At the r²SCAN level, GeS3Si2Y6 (C2/m) shows a L* (CIELAB colour) of 66, a CIE a* of 0.00, a CIE 1976 b* coordinate of 2 and a chroma C* of 2.